Relaxed structures from a DFT study of a Si vacancy near the interface of SiO2 on relaxed Si0.75Ge0.25(001)

They can include metastable forms and reference structures, such as a clean host or a free molecule. Learned potentials proposed many of the starting structures, and made any amorphous part.

A periodic cell (Ge24H4O72Si111, charge -4), relaxed in r2SCAN:
211
Lattice="10.9898 0 0 0 10.9898 0 0.0872 0.6446 30.3031" pbc="T T T"
H 2.732 8.354 0.018
O 10.662 5.229 0.065
O 10.941 0.397 0.303
O 5.317 9.138 0.418
O 3.526 10.977 0.377
Ge 6.629 1.231 0.577
Ge 1.747 7.337 0.586
Si 4.732 4.743 0.753
Si 6.598 6.302 0.761
Si 9.896 10.228 0.841
Si 0.983 1.553 0.864
Si 9.539 4.389 0.902
Si 2.768 0.419 1.825
Si 5.783 8.266 1.756
Si 2.912 5.728 1.928
Si 5.627 2.94 1.979
Si 0.137 8.531 1.969
Si 8.235 0.244 2.097
Si 10.856 3.003 2.207
Si 8.258 5.696 2.266
Si 4.168 1.639 3.296
Si 1.473 4.372 3.309
Si 4.245 7.141 3.265
Si 6.962 9.693 3.305
Si 1.574 9.86 3.272
Si 9.719 7.177 3.369
Si 9.561 1.6 3.524
Si 6.981 4.194 3.497
Ge 5.529 0.149 4.641
Ge 0.099 0.186 4.704
Si 2.824 2.998 4.704
Ge 0.086 5.732 4.733
Ge 5.556 5.685 4.715
Si 2.876 8.476 4.69
Si 8.359 8.48 4.77
Si 8.328 2.966 4.944
Ge 1.443 1.649 6.139
Si 4.152 4.344 6.129
Si 4.181 9.814 6.112
Si 9.719 9.813 6.146
Ge 6.905 1.531 6.167
Si 9.729 4.368 6.224
Ge 1.485 7.126 6.151
Ge 7.008 7.055 6.156
Si 2.824 0.202 7.479
Si 8.351 0.189 7.516
Si 5.533 2.971 7.5
Si 2.792 5.651 7.535
Si 0.022 8.441 7.549
Si 5.558 8.456 7.472
Si 0.151 3.064 7.596
Si 8.432 5.77 7.618
Si 4.167 1.589 8.845
Si 9.695 1.636 8.837
Si 6.991 4.312 8.831
Si 4.149 7.104 8.817
Si 1.474 9.792 8.838
Si 6.945 9.806 8.831
Si 1.377 4.495 9.044
Si 9.857 7.024 9.062
Si 2.81 2.994 10.143
Si 8.322 8.448 10.142
Si 8.396 3.023 10.232
Ge 5.529 5.679 10.17
Si 2.704 8.328 10.238
Ge 0.061 11.182 10.204
Ge 5.538 11.167 10.21
Ge 0.976 6.608 11.06
Ge 9.913 4.545 11.395
Si 4.123 9.739 11.525
Ge 1.477 1.634 11.607
Ge 6.984 1.633 11.579
Si 4.137 4.306 11.575
Ge 6.941 7.086 11.576
Si 9.63 9.786 11.556
Si 11.001 8.286 12.718
Si 2.654 5.65 12.815
Si 5.555 3.02 12.931
Si 11.019 3.012 12.949
Si 8.317 5.628 12.88
Si 5.477 8.414 12.94
Si 2.85 11.151 12.912
Si 8.33 11.174 12.942
Si 1.335 9.714 14.035
Si 4.011 7.002 14.205
Si 9.647 7.012 14.212
Si 6.96 9.74 14.245
Si 4.251 1.593 14.257
Si 9.682 1.61 14.277
Si 6.881 4.432 14.314
Si 1.467 4.268 14.356
Si 2.627 8.401 15.493
Si 8.282 3.019 15.575
Si 8.332 8.373 15.617
Ge 0.079 11.113 15.565
Ge 5.674 11.165 15.627
Si 2.813 2.823 15.714
Ge 0.07 5.733 15.725
Ge 5.426 5.826 15.737
Ge 3.732 10.121 16.649
Si 2.002 0.803 16.794
Si 10.119 9.335 16.807
Si 0.871 7.687 16.917
Si 7.108 1.587 16.961
Si 4.184 4.242 17.036
Ge 9.739 4.163 17.101
Si 6.865 7.252 17.091
H 10.724 3.114 17.64
O 8.325 0.993 17.948
O 7.491 6.153 18.133
H 3.906 9.719 18.11
Si 5.462 2.644 18.21
O 3.263 5.031 18.221
O 6.299 8.403 18.174
O 9.742 9.778 18.385
O 1.84 0.663 18.49
O 1.11 7.571 18.597
O 4.343 1.517 18.675
Si 8.721 5.416 18.866
Si 8.839 10.935 19.044
Si 2.899 1.491 19.38
Si 2.342 4.505 19.43
O 0.848 5.087 19.365
O 9.737 6.575 19.442
O 2.206 2.93 19.472
Si 0.349 6.602 19.63
Si 6.464 9.059 19.627
O 6.058 3.139 19.659
O 7.503 10.287 19.71
O 9.719 0.694 20.22
O 8.074 4.731 20.219
O 5.022 9.595 20.197
Si 6.622 4.211 20.691
O 6.983 7.975 20.749
O 5.538 5.407 20.839
O 3.167 1.021 20.91
O 2.952 4.916 20.877
O 3.788 7.382 20.884
O 0.726 6.946 21.179
Si 4.109 5.883 21.393
Si 4.204 8.858 21.383
Si 10.284 11.302 21.68
O 2.886 9.642 21.878
O 9.989 9.73 21.893
O 0.879 0.489 21.959
O 6.779 3.465 22.121
Si 2.465 11.199 22.096
Si 6.743 8.019 22.345
O 5.272 8.665 22.619
Si 0.437 6.65 22.727
O 9.49 1.143 22.822
O 6.883 6.53 22.937
O 4.067 5.853 23.013
O 10.921 5.159 23.123
O 7.836 8.914 23.117
O 10.141 7.505 23.175
Si 9.443 8.936 23.173
O 3.006 0.621 23.57
Si 6.369 3.103 23.628
O 1.761 6.974 23.615
O 5.021 2.235 23.725
Si 9.086 1.85 24.213
Si 3.116 6.326 24.232
O 7.519 2.173 24.252
O 9.932 3.192 24.379
Si 10.05 4.785 24.443
Si 7.046 5.874 24.403
O 6.214 4.484 24.47
Si 3.961 1.403 24.616
O 8.602 5.494 24.564
O 9.84 9.577 24.567
O 2.807 5.039 25.143
O 3.89 7.416 25.143
O 3.061 2.463 25.43
O 9.372 0.94 25.509
O 6.486 6.95 25.488
O 4.689 11.44 25.719
O 10.848 5.2 25.775
Si 10.056 10.513 25.825
O 0.663 10.676 26.003
Si 3.186 3.879 26.19
Si 5.123 7.529 26.199
O 5.224 9.074 26.675
O 4.633 4.075 26.873
Si 4.51 10.492 27.047
O 9.408 9.856 27.15
O 2.917 10.294 27.256
O 2.181 3.903 27.423
Si 10.595 5.172 27.371
Si 1.438 10.888 27.412
O 4.859 6.609 27.496
O 1.356 1.46 27.745
O 9.097 5.686 27.707
O 10.738 3.647 27.951
Si 5.166 5.095 28.021
O 0.698 6.198 27.996
O 6.742 4.756 28.094
Si 1.193 2.968 28.275
O 5.077 11.108 28.438
O 0.642 10.041 28.527
Si 10.074 9.556 28.603
Si 7.973 5.472 28.86
O 10.12 8.001 28.966
Si 0.361 6.999 29.388
O 4.478 4.937 29.465
O 7.39 6.848 29.515
H 7.414 2.39 29.625
O 9.267 10.354 29.735
O 1.578 3.019 29.823
O 8.585 4.507 30.015
Si 5.096 11.248 30.106

A periodic cell (Ge24H4O72Si111, charge -3, net moment 1 μB), relaxed in r2SCAN:
211
Lattice="10.9898 0 0 0 10.9898 0 0.0872 0.6446 30.3031" pbc="T T T"
H 2.71 8.32 0.021
O 10.609 5.223 0.106
O 10.916 0.367 0.294
O 5.28 9.108 0.424
O 3.495 10.944 0.377
Ge 6.601 1.202 0.552
Ge 1.717 7.304 0.576
Si 4.692 4.701 0.731
Si 6.565 6.263 0.747
Si 9.865 10.194 0.807
Si 0.953 1.526 0.854
Si 9.493 4.348 0.911
Si 5.76 8.23 1.746
Si 2.734 0.39 1.817
Si 2.873 5.688 1.917
Si 5.589 2.898 1.956
Si 0.101 8.495 1.95
Si 8.2 0.205 2.066
Si 10.816 2.958 2.207
Si 8.202 5.65 2.274
Si 4.144 1.6 3.284
Si 1.436 4.326 3.294
Si 4.209 7.101 3.258
Si 9.678 7.137 3.345
Si 6.933 9.665 3.291
Si 1.537 9.823 3.259
Si 9.521 1.542 3.51
Si 6.921 4.146 3.492
Ge 5.503 0.116 4.638
Ge 0.068 0.135 4.7
Si 2.793 2.957 4.681
Ge 5.501 5.643 4.712
Ge 0.042 5.686 4.703
Si 8.327 8.443 4.743
Si 2.858 8.457 4.671
Si 8.266 2.896 4.914
Ge 1.444 1.576 6.111
Si 4.12 4.285 6.124
Ge 6.94 7.042 6.116
Ge 1.454 7.091 6.093
Si 4.157 9.784 6.114
Si 9.67 9.779 6.137
Ge 6.866 1.484 6.185
Si 9.672 4.304 6.163
Si 2.836 0.185 7.503
Si 0.028 2.915 7.508
Si 5.479 2.924 7.513
Si 8.28 5.638 7.522
Si 2.784 5.67 7.494
Si 0.044 8.426 7.508
Si 5.548 8.452 7.482
Si 8.316 11.122 7.524
Si 1.42 4.277 8.842
Si 9.64 7.041 8.847
Si 4.154 7.076 8.821
Si 1.45 9.79 8.846
Si 4.21 1.51 8.91
Si 9.594 1.602 8.865
Si 6.947 4.211 8.862
Si 6.879 9.823 8.871
Si 2.827 2.934 10.186
Ge 5.513 5.633 10.165
Ge 10.963 5.593 10.228
Si 8.262 8.441 10.166
Si 2.844 8.459 10.224
Ge 11.009 11.174 10.191
Ge 5.842 0.43 10.417
Ge 7.986 2.617 10.419
Si 9.539 4.177 11.544
Si 4.257 9.866 11.499
Ge 1.444 1.599 11.615
Si 4.201 4.228 11.605
Ge 1.428 7.023 11.559
Ge 6.901 7.056 11.583
Si 9.562 9.824 11.556
Si 5.719 2.877 12.846
Si 8.268 5.618 12.921
Si 5.484 8.445 12.946
Si 10.947 8.415 12.86
Si 2.892 11.177 12.916
Si 8.173 11.244 12.866
Si 10.988 2.968 12.978
Si 2.792 5.585 12.961
Si 1.375 9.797 14.098
Si 4.291 1.642 14.236
Si 9.627 6.987 14.247
Si 6.972 9.756 14.248
Si 9.593 1.567 14.26
Si 6.815 4.378 14.312
Si 4.074 7.052 14.281
Si 1.423 4.253 14.398
Si 2.629 8.423 15.53
Si 8.254 3.015 15.58
Si 8.316 8.372 15.63
Ge 0.057 11.154 15.589
Ge 5.659 11.169 15.624
Si 2.818 2.817 15.715
Ge 0.049 5.732 15.768
Ge 5.461 5.829 15.777
Ge 3.731 10.149 16.683
Si 1.989 0.823 16.822
Si 10.108 9.346 16.807
Si 0.863 7.702 16.933
Si 7.092 1.578 16.968
Si 4.181 4.242 17.041
Ge 9.708 4.149 17.12
Si 6.867 7.26 17.132
H 10.713 3.112 17.643
O 8.321 0.989 17.941
H 3.901 9.733 18.14
Si 5.451 2.635 18.221
O 3.262 5.04 18.214
O 7.477 6.154 18.174
O 6.318 8.428 18.198
O 9.722 9.774 18.381
O 1.824 0.674 18.511
O 1.094 7.584 18.605
O 4.331 1.514 18.691
Si 8.711 5.413 18.895
Si 8.836 10.942 19.049
O 0.849 5.094 19.346
Si 2.889 1.497 19.403
Si 2.343 4.516 19.427
O 2.208 2.942 19.473
O 9.734 6.57 19.455
Si 0.346 6.601 19.64
O 6.052 3.149 19.656
Si 6.47 9.079 19.657
O 7.503 10.312 19.733
O 9.731 0.703 20.208
O 8.074 4.718 20.244
O 5.024 9.609 20.216
Si 6.615 4.205 20.706
O 6.989 7.996 20.776
O 3.147 1.029 20.931
O 2.95 4.93 20.871
O 5.538 5.406 20.855
O 3.8 7.388 20.886
O 0.734 6.931 21.184
Si 4.109 5.889 21.401
Si 4.203 8.863 21.396
Si 10.269 11.294 21.675
O 2.874 9.637 21.877
O 9.956 9.72 21.863
O 0.86 0.471 21.974
O 6.759 3.442 22.127
Si 2.447 11.189 22.108
Si 6.738 8.03 22.372
O 5.264 8.673 22.639
Si 0.426 6.639 22.731
O 9.461 1.13 22.81
O 4.05 5.855 23.019
O 6.873 6.535 22.95
O 10.919 5.146 23.132
O 10.112 7.485 23.143
O 7.831 8.919 23.155
Si 9.44 8.928 23.157
O 2.99 0.6 23.582
Si 6.352 3.089 23.637
O 1.741 6.977 23.629
O 5.002 2.225 23.742
Si 9.068 1.832 24.207
Si 3.096 6.32 24.238
O 7.503 2.162 24.262
O 9.922 3.171 24.375
Si 10.04 4.763 24.443
Si 7.039 5.862 24.408
O 6.201 4.476 24.47
O 9.906 9.569 24.532
Si 3.941 1.388 24.624
O 8.594 5.476 24.566
O 2.778 5.027 25.14
O 3.878 7.398 25.157
O 3.03 2.446 25.432
O 9.355 0.911 25.496
O 6.48 6.929 25.504
O 4.665 11.427 25.732
O 10.833 5.169 25.784
Si 10.065 10.497 25.803
O 0.665 10.689 26.011
Si 3.157 3.864 26.182
Si 5.116 7.511 26.205
O 5.224 9.056 26.68
O 4.609 4.062 26.858
Si 4.495 10.465 27.046
O 9.411 9.813 27.114
O 2.907 10.248 27.271
O 2.163 3.885 27.426
Si 10.574 5.123 27.375
Si 1.437 10.861 27.422
O 4.851 6.595 27.508
O 9.076 5.638 27.714
O 1.383 1.427 27.788
O 10.72 3.597 27.952
Si 5.139 5.072 28.009
O 0.67 6.141 28.028
O 6.71 4.717 28.105
Si 1.186 2.942 28.279
O 5.058 11.083 28.443
O 0.627 10.005 28.524
Si 10.059 9.522 28.573
Si 7.948 5.429 28.857
O 10.094 7.971 28.959
Si 0.318 6.961 29.398
O 4.437 4.907 29.451
O 7.373 6.809 29.517
H 7.377 2.355 29.594
O 9.244 10.325 29.701
O 1.553 3.015 29.835
O 8.554 4.463 30.019
Si 5.064 11.217 30.101

A periodic cell (Ge24H4O72Si111, charge -3, net moment 1 μB), relaxed in r2SCAN:
211
Lattice="10.9898 0 0 0 10.9898 0 0.0872 0.6446 30.3031" pbc="T T T"
H 2.713 8.334 0.023
O 10.615 5.235 0.102
O 10.918 0.377 0.298
O 5.289 9.121 0.426
O 3.502 10.956 0.382
Ge 6.604 1.215 0.564
Ge 1.72 7.317 0.575
Si 4.695 4.714 0.73
Si 6.57 6.273 0.749
Si 9.869 10.204 0.811
Si 0.957 1.537 0.853
Si 9.499 4.362 0.908
Si 5.765 8.24 1.748
Si 2.737 0.401 1.821
Si 2.875 5.701 1.915
Si 5.59 2.914 1.963
Si 0.105 8.504 1.952
Si 8.205 0.216 2.073
Si 10.821 2.972 2.204
Si 8.21 5.662 2.275
Si 4.142 1.615 3.29
Si 1.436 4.343 3.292
Si 4.21 7.112 3.258
Si 9.684 7.151 3.349
Si 6.938 9.676 3.295
Si 1.539 9.833 3.263
Si 9.527 1.558 3.512
Si 6.928 4.161 3.495
Ge 5.506 0.129 4.637
Ge 0.063 0.139 4.705
Si 2.791 2.975 4.685
Ge 0.051 5.705 4.708
Ge 5.498 5.654 4.713
Si 2.855 8.462 4.675
Si 8.334 8.461 4.751
Si 8.277 2.916 4.918
Ge 1.431 1.594 6.103
Si 4.109 4.307 6.132
Ge 1.457 7.109 6.112
Ge 6.946 7.052 6.109
Si 4.159 9.797 6.108
Ge 6.87 1.497 6.176
Si 9.679 4.327 6.169
Si 9.678 9.782 6.162
Si 2.809 0.181 7.485
Si 8.331 0.174 7.532
Si 0.06 2.957 7.511
Si 5.499 2.951 7.498
Si 2.77 5.671 7.514
Si 8.306 5.687 7.521
Si 0.028 8.415 7.54
Si 5.539 8.45 7.474
Si 6.97 4.241 8.839
Si 4.154 7.082 8.824
Si 6.936 9.785 8.843
Si 4.147 1.576 8.855
Si 9.607 1.659 8.871
Si 1.365 4.351 8.892
Si 9.699 6.987 8.915
Si 1.437 9.802 8.855
Ge 0.031 0.23 10.206
Ge 5.582 0.22 10.232
Si 2.788 2.978 10.182
Ge 5.547 5.664 10.166
Si 2.788 8.414 10.228
Si 8.302 8.415 10.184
Si 8.534 3.23 10.31
Ge 10.678 5.285 10.44
Ge 7.065 1.718 11.533
Ge 1.334 6.917 11.475
Ge 1.389 1.7 11.647
Si 4.152 4.309 11.579
Ge 7.005 6.984 11.618
Si 4.177 9.79 11.559
Si 9.636 9.79 11.556
Si 8.47 5.428 12.816
Si 5.592 3.03 12.935
Si 10.908 3.196 12.924
Si 10.983 8.36 12.852
Si 2.843 11.204 12.923
Si 8.35 11.216 12.938
Si 2.762 5.633 12.956
Si 5.538 8.412 12.951
Si 1.367 9.78 14.098
Si 9.631 6.933 14.219
Si 6.999 9.764 14.246
Si 4.271 1.618 14.259
Si 9.707 1.67 14.272
Si 6.924 4.454 14.315
Si 4.084 7.054 14.277
Si 1.438 4.262 14.403
Si 2.645 8.428 15.529
Si 8.282 3.025 15.597
Si 8.356 8.371 15.604
Ge 0.077 11.161 15.595
Ge 5.689 11.178 15.622
Si 2.845 2.843 15.729
Ge 0.08 5.745 15.775
Ge 5.472 5.829 15.771
Ge 3.755 10.151 16.671
Si 2.019 0.826 16.808
Si 10.128 9.349 16.811
Si 0.881 7.708 16.942
Si 7.114 1.59 16.973
Ge 9.741 4.162 17.134
Si 4.213 4.255 17.062
Si 6.894 7.27 17.107
H 10.728 3.111 17.666
O 8.331 0.985 17.947
O 7.517 6.171 18.146
H 3.939 9.752 18.128
Si 5.479 2.647 18.233
O 3.279 5.043 18.231
O 6.328 8.428 18.174
O 9.73 9.771 18.385
O 1.852 0.677 18.496
O 1.12 7.603 18.616
O 4.349 1.534 18.696
Si 8.735 5.431 18.897
Si 8.843 10.936 19.054
Si 2.902 1.507 19.398
Si 2.35 4.519 19.437
O 0.861 5.111 19.354
O 2.204 2.944 19.469
O 9.752 6.593 19.458
Si 0.364 6.621 19.645
Si 6.474 9.068 19.64
O 6.1 3.137 19.669
O 7.508 10.3 19.731
O 9.734 0.701 20.213
O 8.083 4.754 20.248
O 5.025 9.595 20.195
Si 6.636 4.214 20.712
O 5.537 5.397 20.848
O 6.986 7.978 20.756
O 3.16 1.036 20.925
O 2.953 4.92 20.886
O 3.799 7.381 20.887
O 0.748 6.952 21.19
Si 4.113 5.884 21.405
Si 4.207 8.859 21.385
Si 10.282 11.298 21.677
O 2.885 9.643 21.868
O 9.977 9.723 21.866
O 0.875 0.48 21.969
O 6.787 3.463 22.139
Si 2.461 11.195 22.102
Si 6.743 8.023 22.354
O 5.272 8.674 22.623
Si 0.445 6.657 22.736
O 9.478 1.131 22.818
O 6.873 6.532 22.945
O 4.066 5.856 23.024
O 10.938 5.163 23.131
O 7.838 8.914 23.127
O 10.136 7.502 23.166
Si 9.446 8.936 23.157
O 3.007 0.607 23.576
Si 6.371 3.098 23.644
O 1.763 6.993 23.63
O 5.02 2.233 23.74
Si 9.086 1.844 24.209
Si 3.112 6.331 24.24
O 7.518 2.163 24.267
O 9.93 3.189 24.358
Si 10.052 4.78 24.437
Si 7.05 5.872 24.407
O 6.219 4.482 24.483
O 9.873 9.593 24.535
Si 3.954 1.399 24.62
O 8.607 5.495 24.559
O 2.787 5.043 25.146
O 3.895 7.412 25.156
O 3.042 2.458 25.423
O 9.388 0.942 25.509
O 6.494 6.943 25.502
O 4.675 11.44 25.734
O 10.84 5.179 25.783
Si 10.07 10.511 25.807
O 0.675 10.67 26.006
Si 3.165 3.873 26.181
Si 5.131 7.525 26.205
O 5.235 9.069 26.684
O 4.614 4.071 26.862
Si 4.505 10.479 27.049
O 9.413 9.834 27.12
O 2.917 10.263 27.276
O 2.166 3.888 27.421
Si 10.579 5.136 27.373
Si 1.441 10.866 27.418
O 4.863 6.607 27.506
O 9.082 5.654 27.712
O 1.37 1.434 27.77
O 10.722 3.612 27.953
Si 5.147 5.084 28.008
O 0.677 6.155 28.025
O 6.718 4.728 28.105
Si 1.186 2.947 28.273
O 5.068 11.098 28.447
O 0.633 10.016 28.527
Si 10.063 9.536 28.576
Si 7.954 5.443 28.856
O 10.098 7.984 28.957
O 4.444 4.919 29.45
Si 0.322 6.975 29.395
O 7.377 6.821 29.518
H 7.385 2.375 29.614
O 9.248 10.336 29.706
O 1.56 3.013 29.828
O 8.559 4.477 30.017
Si 5.07 11.23 30.105

A periodic cell (Ge24H4O72Si111, charge -2), relaxed in r2SCAN:
211
Lattice="10.9898 0 0 0 10.9898 0 0.0872 0.6446 30.3031" pbc="T T T"
O 10.643 5.217 0.122
H 2.746 8.302 0.051
O 10.924 0.352 0.311
O 3.526 10.929 0.39
O 5.3 9.085 0.455
Ge 6.64 1.153 0.587
Ge 1.756 7.276 0.59
Si 4.73 4.671 0.728
Si 6.6 6.233 0.753
Si 9.889 10.165 0.818
Si 0.971 1.509 0.853
Si 9.532 4.332 0.92
Si 2.754 0.375 1.819
Si 5.798 8.192 1.758
Si 2.922 5.656 1.93
Si 5.624 2.868 1.964
Si 0.132 8.468 1.954
Si 8.23 0.146 2.11
Si 10.865 2.945 2.225
Si 8.233 5.624 2.288
Si 4.172 1.569 3.291
Si 1.51 4.297 3.323
Si 4.258 7.056 3.289
Si 6.968 9.589 3.333
Si 1.567 9.797 3.258
Si 9.717 7.111 3.353
Si 9.55 1.529 3.512
Si 6.955 4.12 3.506
Ge 5.525 11.056 4.622
Ge 0.091 0.112 4.686
Si 2.89 2.941 4.739
Ge 0.1 5.672 4.691
Si 2.889 8.425 4.668
Ge 5.542 5.595 4.762
Si 8.351 8.346 4.81
Si 8.299 2.875 4.928
Ge 1.483 1.543 6.084
Si 9.726 4.311 6.139
Ge 1.511 7.059 6.102
Si 4.197 9.734 6.111
Si 9.709 9.744 6.125
Ge 6.859 1.449 6.154
Si 4.265 4.217 6.247
Ge 7.007 6.884 6.243
Si 0.076 2.916 7.447
Si 2.855 5.637 7.503
Si 0.079 8.414 7.49
Si 5.571 8.375 7.485
Si 2.844 11.14 7.467
Si 8.332 11.121 7.465
Si 5.74 2.91 7.69
Si 8.365 5.428 7.706
Si 9.447 1.781 8.736
Si 4.169 1.564 8.816
Si 1.425 4.29 8.818
Si 9.665 7.05 8.816
Si 1.411 9.835 8.82
Si 6.926 9.784 8.814
Si 4.235 6.99 8.863
Si 7.731 3.572 9.427
Ge 10.907 0.31 10.135
Ge 5.718 5.465 10.144
Si 2.817 2.965 10.169
Ge 10.994 5.647 10.202
Si 2.815 8.436 10.184
Si 8.267 8.427 10.163
Ge 5.542 11.186 10.209
Ge 6.971 1.845 11.36
Si 9.396 4.281 11.361
Si 9.57 9.849 11.504
Ge 1.384 1.662 11.569
Si 4.127 4.356 11.561
Ge 1.404 7.07 11.568
Ge 6.842 7.092 11.573
Si 4.133 9.822 11.565
Si 8.241 0.3 12.823
Si 10.922 8.46 12.841
Si 5.512 3.03 12.902
Si 10.881 3.051 12.854
Si 8.252 5.694 12.882
Si 2.798 11.229 12.906
Si 2.742 5.65 12.96
Si 5.456 8.471 12.963
Si 1.335 9.822 14.101
Si 9.6 1.644 14.237
Si 9.601 7.04 14.232
Si 6.925 9.844 14.205
Si 4.207 1.65 14.254
Si 1.336 4.313 14.337
Si 6.834 4.442 14.299
Si 4.041 7.084 14.291
Si 2.597 8.458 15.536
Si 8.24 3.052 15.574
Si 8.284 8.454 15.579
Ge 5.629 11.225 15.624
Ge 11.01 11.194 15.572
Si 2.74 2.878 15.678
Ge 5.436 5.844 15.759
Ge 11.002 5.786 15.755
Ge 3.697 10.193 16.67
Si 1.952 0.87 16.795
Si 10.07 9.39 16.795
Si 0.827 7.744 16.938
Si 7.075 1.627 16.972
Si 4.139 4.267 17.018
Ge 9.701 4.187 17.109
Si 6.855 7.306 17.09
H 10.716 3.142 17.594
O 8.299 1.03 17.937
O 7.513 6.208 18.1
H 3.873 9.794 18.128
Si 5.408 2.66 18.207
O 3.248 5.081 18.193
O 6.28 8.446 18.159
O 9.686 9.811 18.362
O 1.784 0.718 18.475
O 4.295 1.522 18.642
O 1.054 7.625 18.603
Si 8.698 5.444 18.879
Si 8.803 10.972 19.05
O 0.841 5.13 19.32
Si 2.861 1.52 19.38
O 2.2 2.974 19.428
Si 2.333 4.548 19.413
O 9.718 6.584 19.466
O 5.973 3.185 19.645
Si 0.331 6.628 19.648
Si 6.437 9.089 19.63
O 7.46 10.331 19.696
O 9.697 0.715 20.212
O 8.024 4.733 20.19
O 4.989 9.611 20.183
Si 6.577 4.223 20.696
O 6.968 8.003 20.736
O 3.13 1.049 20.899
O 2.94 4.94 20.858
O 5.519 5.436 20.857
O 3.764 7.401 20.876
O 0.732 6.944 21.187
Si 4.085 5.909 21.404
Si 4.181 8.874 21.382
Si 10.264 11.312 21.677
O 0.858 0.51 21.949
O 2.862 9.662 21.861
O 9.978 9.735 21.865
O 6.751 3.445 22.101
Si 2.442 11.216 22.095
Si 6.734 8.039 22.34
O 5.257 8.678 22.608
Si 0.422 6.654 22.738
O 9.462 1.14 22.817
O 6.889 6.55 22.925
O 4.03 5.871 23.017
O 10.921 5.156 23.126
O 10.101 7.495 23.136
O 7.825 8.945 23.102
Si 9.434 8.941 23.15
O 2.996 0.623 23.563
Si 6.359 3.1 23.622
O 1.734 6.994 23.639
O 5.023 2.215 23.731
Si 9.083 1.844 24.218
Si 3.089 6.333 24.25
O 7.524 2.201 24.258
O 9.956 3.171 24.387
O 6.189 4.496 24.435
Si 10.05 4.766 24.442
Si 7.045 5.872 24.384
O 8.594 5.463 24.549
O 9.869 9.568 24.54
Si 3.953 1.393 24.619
O 2.777 5.039 25.15
O 3.885 7.403 25.166
O 3.05 2.46 25.419
O 9.356 0.914 25.504
O 6.491 6.94 25.48
O 4.666 11.429 25.732
O 10.841 5.191 25.778
Si 10.059 10.494 25.81
O 0.663 10.67 26.007
Si 3.177 3.871 26.181
Si 5.135 7.514 26.201
O 5.242 9.058 26.675
O 4.634 4.073 26.846
Si 4.506 10.461 27.046
O 9.416 9.81 27.128
O 2.918 10.239 27.266
O 2.196 3.876 27.436
Si 10.597 5.12 27.37
Si 1.445 10.851 27.413
O 4.894 6.596 27.509
O 9.101 5.631 27.721
O 1.397 1.419 27.771
O 10.744 3.59 27.934
Si 5.17 5.069 28.006
O 0.698 6.128 28.035
O 6.738 4.698 28.119
Si 1.206 2.931 28.27
O 0.642 10.004 28.527
O 5.071 11.06 28.455
Si 10.077 9.511 28.579
Si 7.98 5.407 28.866
O 10.129 7.96 28.968
O 4.464 4.899 29.448
Si 0.349 6.947 29.403
O 7.41 6.788 29.53
H 7.457 2.308 29.654
O 9.261 10.301 29.718
O 1.561 2.993 29.831
O 8.595 4.444 30.028
Si 5.09 11.188 30.112
